Computed values

At the r²SCAN+rVV10 level, the 121Sb Mössbauer spectrum of monoclinic Bi2SbS4I (space group C2/m) shows a Sb Mössbauer shift δ (w.r.t. InSb) of -8.64 mm/s, a Sb quadrupole interaction eQV_zz of 1.96 mm/s, a main component Vzz of the EFG tensor at Sb of -4.46 ×10²¹ V/m² and a Sb quadrupolar asymmetry parameter ηQ of 0.39.
According to r²SCAN+rVV10, the 121Sb Mössbauer spectrum of Y3Sb2As (space group P-3m1) has a Sb Mössbauer shift δ (w.r.t. InSb) of 1.45 mm/s, a Sb quadrupole interaction eQV_zz of -0.02 mm/s, a main component Vzz of the EFG tensor at Sb of 0.042 ×10²¹ V/m² and a Sb quadrupolar asymmetry parameter ηQ of 0.00.
At the r²SCAN level, the 121Sb Mössbauer spectrum of La5Rh2Sb (space group I4/mcm) shows a Sb Mössbauer shift δ (w.r.t. InSb) of 1.42 mm/s, a Sb quadrupole interaction eQV_zz of 0.52 mm/s, a main component Vzz of the EFG tensor at Sb of -1.19 ×10²¹ V/m² and a Sb quadrupolar asymmetry parameter ηQ of 0.00.
According to r²SCAN, the 121Sb Mössbauer spectrum of rhombohedral Mg2Co3Sb (space group R-3m) has a Sb Mössbauer shift δ (w.r.t. InSb) of 2.53 mm/s, a Sb quadrupole interaction eQV_zz of 4.29 mm/s, a main component Vzz of the EFG tensor at Sb of -9.78 ×10²¹ V/m² and a Sb quadrupolar asymmetry parameter ηQ of 0.00.
According to r²SCAN, the 121Sb Mössbauer spectrum of orthorhombic MgRhSb (space group Pnma) has a Sb Mössbauer shift δ (w.r.t. InSb) of 1.82 mm/s, a Sb quadrupole interaction eQV_zz of -4.11 mm/s, a main component Vzz of the EFG tensor at Sb of 9.38 ×10²¹ V/m² and a Sb quadrupolar asymmetry parameter ηQ of 0.43.
According to r²SCAN+rVV10, the 121Sb Mössbauer spectrum of orthorhombic Fr2NaInSb2 (space group Ibam) has a Sb Mössbauer shift δ (w.r.t. InSb) of 0.40 mm/s, a Sb quadrupole interaction eQV_zz of 9.46 mm/s, a main component Vzz of the EFG tensor at Sb of -21.6 ×10²¹ V/m² and a Sb quadrupolar asymmetry parameter ηQ of 0.09.
According to r²SCAN+rVV10, the 121Sb Mössbauer spectrum of orthorhombic ordered LaSb0.25P0.75 (space group Pmmm) has a Sb Mössbauer shift δ (w.r.t. InSb) of 0.88 mm/s, a Sb quadrupole interaction eQV_zz of 1.19 mm/s, a main component Vzz of the EFG tensor at Sb of -2.72 ×10²¹ V/m² and a Sb quadrupolar asymmetry parameter ηQ of 0.82.
At the r²SCAN level, the 121Sb Mössbauer spectrum of PdPtSb2 (space group P-3m1) shows a Sb Mössbauer shift δ (w.r.t. InSb) of -0.55 mm/s, a Sb quadrupole interaction eQV_zz of -1.19 mm/s, a main component Vzz of the EFG tensor at Sb of 2.71 ×10²¹ V/m² and a Sb quadrupolar asymmetry parameter ηQ of 0.00.
According to r²SCAN+rVV10, the 121Sb Mössbauer spectrum of monoclinic Cu2SbSe3 (space group C2/m) has a Sb Mössbauer shift δ (w.r.t. InSb) of -6.11 mm/s, a Sb quadrupole interaction eQV_zz of 1.96 mm/s, a main component Vzz of the EFG tensor at Sb of -4.47 ×10²¹ V/m² and a Sb quadrupolar asymmetry parameter ηQ of 0.42.
According to r²SCAN, the 121Sb Mössbauer spectrum of hexagonal Y5Sb3F (space group P6_3/mcm) has a Sb Mössbauer shift δ (w.r.t. InSb) of 1.82 mm/s, a Sb quadrupole interaction eQV_zz of -3.17 mm/s, a main component Vzz of the EFG tensor at Sb of 7.23 ×10²¹ V/m² and a Sb quadrupolar asymmetry parameter ηQ of 0.02.
According to r²SCAN, the 121Sb Mössbauer spectrum of orthorhombic MnIn2SbO8 (space group Cmmm) has a Sb Mössbauer shift δ (w.r.t. InSb) of 7.82 mm/s, a Sb quadrupole interaction eQV_zz of -5.32 mm/s, a main component Vzz of the EFG tensor at Sb of 12.1 ×10²¹ V/m² and a Sb quadrupolar asymmetry parameter ηQ of 0.71.
According to r²SCAN, the 121Sb Mössbauer spectrum of monoclinic Mg2Sb (space group C2/m) has a Sb Mössbauer shift δ (w.r.t. InSb) of 0.28 mm/s, a Sb quadrupole interaction eQV_zz of 1.83 mm/s, a main component Vzz of the EFG tensor at Sb of -4.17 ×10²¹ V/m² and a Sb quadrupolar asymmetry parameter ηQ of 0.79.
According to r²SCAN, the 121Sb Mössbauer spectrum of tetragonal Zr2SnSb2 (space group P4/mbm) has a Sb Mössbauer shift δ (w.r.t. InSb) of 0.65 mm/s, a Sb quadrupole interaction eQV_zz of -4.76 mm/s, a main component Vzz of the EFG tensor at Sb of 10.9 ×10²¹ V/m² and a Sb quadrupolar asymmetry parameter ηQ of 0.24.
At the r²SCAN level, the 121Sb Mössbauer spectrum of CaVSbO6 (space group P-31c) shows a Sb Mössbauer shift δ (w.r.t. InSb) of 7.89 mm/s, a Sb quadrupole interaction eQV_zz of -1.17 mm/s, a main component Vzz of the EFG tensor at Sb of 2.66 ×10²¹ V/m² and a Sb quadrupolar asymmetry parameter ηQ of 0.00.
At the r²SCAN level, the 121Sb Mössbauer spectrum of Rb2SbF5 (space group Cmcm) shows a Sb Mössbauer shift δ (w.r.t. InSb) of -4.63 mm/s, a Sb quadrupole interaction eQV_zz of 13.48 mm/s, a main component Vzz of the EFG tensor at Sb of -30.8 ×10²¹ V/m² and a Sb quadrupolar asymmetry parameter ηQ of 0.08.
At the r²SCAN+rVV10 level, the 121Sb Mössbauer spectrum of monoclinic CaSbS2I (space group C2/m) shows a Sb Mössbauer shift δ (w.r.t. InSb) of -6.43 mm/s, a Sb quadrupole interaction eQV_zz of 10.21 mm/s, a main component Vzz of the EFG tensor at Sb of -23.3 ×10²¹ V/m² and a Sb quadrupolar asymmetry parameter ηQ of 0.07.
According to r²SCAN+rVV10, the 121Sb Mössbauer spectrum of BaAu2SbSe4 (space group I222) has a Sb Mössbauer shift δ (w.r.t. InSb) of -4.77 mm/s, a Sb quadrupole interaction eQV_zz of -0.77 mm/s, a main component Vzz of the EFG tensor at Sb of 1.76 ×10²¹ V/m² and a Sb quadrupolar asymmetry parameter ηQ of 0.66.
At the r²SCAN level, the 121Sb Mössbauer spectrum of PdAu2Sn2Sb2 (space group C2/m) shows a Sb Mössbauer shift δ (w.r.t. InSb) of -1.27 mm/s, a Sb quadrupole interaction eQV_zz of -3.78 mm/s, a main component Vzz of the EFG tensor at Sb of 8.63 ×10²¹ V/m² and a Sb quadrupolar asymmetry parameter ηQ of 0.14.
At the r²SCAN level, the 121Sb Mössbauer spectrum of monoclinic PdPtSbO6 (space group C2/c) shows a Sb Mössbauer shift δ (w.r.t. InSb) of 6.41 mm/s, a Sb quadrupole interaction eQV_zz of -3.24 mm/s, a main component Vzz of the EFG tensor at Sb of 7.39 ×10²¹ V/m² and a Sb quadrupolar asymmetry parameter ηQ of 0.48.
According to r²SCAN+rVV10, the 121Sb Mössbauer spectrum of monoclinic K3PuSb2Te6 (space group C2/m) has a Sb Mössbauer shift δ (w.r.t. InSb) of -7.26 mm/s, a Sb quadrupole interaction eQV_zz of 0.80 mm/s, a main component Vzz of the EFG tensor at Sb of -1.83 ×10²¹ V/m² and a Sb quadrupolar asymmetry parameter ηQ of 0.16.
At the r²SCAN level, the 121Sb Mössbauer spectrum of monoclinic Sr2ScSbO6 (space group P2_1/c) shows a Sb Mössbauer shift δ (w.r.t. InSb) of 8.62 mm/s, a Sb quadrupole interaction eQV_zz of -0.21 mm/s, a main component Vzz of the EFG tensor at Sb of 0.48 ×10²¹ V/m² and a Sb quadrupolar asymmetry parameter ηQ of 0.44.
According to r²SCAN+rVV10, the 121Sb Mössbauer spectrum of trigonal Cs2RbSb2Br9 (space group P-3m1) has a Sb Mössbauer shift δ (w.r.t. InSb) of -8.69 mm/s, a Sb quadrupole interaction eQV_zz of 1.62 mm/s, a main component Vzz of the EFG tensor at Sb of -3.70 ×10²¹ V/m² and a Sb quadrupolar asymmetry parameter ηQ of 0.00.
At the r²SCAN level, the 121Sb Mössbauer spectrum of monoclinic SbP5 (space group P2_1/m) shows a Sb Mössbauer shift δ (w.r.t. InSb) of -5.46 mm/s, a Sb quadrupole interaction eQV_zz of 5.05 mm/s, a main component Vzz of the EFG tensor at Sb of -11.5 ×10²¹ V/m² and a Sb quadrupolar asymmetry parameter ηQ of 0.89.
According to r²SCAN, the 121Sb Mössbauer spectrum of trigonal Ba3CrSb2O9 (space group P-3m1) has a Sb Mössbauer shift δ (w.r.t. InSb) of 3.56 mm/s, a Sb quadrupole interaction eQV_zz of 0.61 mm/s, a main component Vzz of the EFG tensor at Sb of -1.38 ×10²¹ V/m² and a Sb quadrupolar asymmetry parameter ηQ of 0.00.
According to r²SCAN, the 121Sb Mössbauer spectrum of tetragonal InMoSbO6 (space group P4_2nm) has a Sb Mössbauer shift δ (w.r.t. InSb) of 7.23 mm/s, a Sb quadrupole interaction eQV_zz of -2.47 mm/s, a main component Vzz of the EFG tensor at Sb of 5.62 ×10²¹ V/m² and a Sb quadrupolar asymmetry parameter ηQ of 0.13.
According to r²SCAN, the 121Sb Mössbauer spectrum of tetragonal AuSb2O6 (space group P4_2/mnm) has a Sb Mössbauer shift δ (w.r.t. InSb) of 7.32 mm/s, a Sb quadrupole interaction eQV_zz of 1.93 mm/s, a main component Vzz of the EFG tensor at Sb of -4.41 ×10²¹ V/m² and a Sb quadrupolar asymmetry parameter ηQ of 0.57.
According to r²SCAN, the 121Sb Mössbauer spectrum of trigonal Li3HoSb2 (space group P-3m1) has a Sb Mössbauer shift δ (w.r.t. InSb) of 1.76 mm/s, a Sb quadrupole interaction eQV_zz of -0.23 mm/s, a main component Vzz of the EFG tensor at Sb of 0.53 ×10²¹ V/m² and a Sb quadrupolar asymmetry parameter ηQ of 0.00.
According to r²SCAN, the 121Sb Mössbauer spectrum of Y2RhSbO7 (space group Imma) has a Sb Mössbauer shift δ (w.r.t. InSb) of 7.44 mm/s, a Sb quadrupole interaction eQV_zz of -5.18 mm/s, a main component Vzz of the EFG tensor at Sb of 11.8 ×10²¹ V/m² and a Sb quadrupolar asymmetry parameter ηQ of 0.38.
According to r²SCAN, the 121Sb Mössbauer spectrum of trigonal Ba3NiSb2O9 (space group P-3m1) has a Sb Mössbauer shift δ (w.r.t. InSb) of 7.66 mm/s, a Sb quadrupole interaction eQV_zz of -2.01 mm/s, a main component Vzz of the EFG tensor at Sb of 4.59 ×10²¹ V/m² and a Sb quadrupolar asymmetry parameter ηQ of 0.06.
At the r²SCAN+rVV10 level, the 121Sb Mössbauer spectrum of rhombohedral Ba8BiSb3At4 (space group R-3m) shows a Sb Mössbauer shift δ (w.r.t. InSb) of 1.15 mm/s, a Sb quadrupole interaction eQV_zz of -1.99 mm/s, a main component Vzz of the EFG tensor at Sb of 4.53 ×10²¹ V/m² and a Sb quadrupolar asymmetry parameter ηQ of 0.08.
According to r²SCAN+rVV10, the 121Sb Mössbauer spectrum of orthorhombic Ca2CdSbP (space group Cmc2_1) has a Sb Mössbauer shift δ (w.r.t. InSb) of 1.13 mm/s, a Sb quadrupole interaction eQV_zz of 6.83 mm/s, a main component Vzz of the EFG tensor at Sb of -15.6 ×10²¹ V/m² and a Sb quadrupolar asymmetry parameter ηQ of 0.47.
At the r²SCAN level, the 121Sb Mössbauer spectrum of cubic PtSbP (space group P2_13) shows a Sb Mössbauer shift δ (w.r.t. InSb) of -0.18 mm/s, a Sb quadrupole interaction eQV_zz of -4.77 mm/s, a main component Vzz of the EFG tensor at Sb of 10.9 ×10²¹ V/m² and a Sb quadrupolar asymmetry parameter ηQ of 0.00.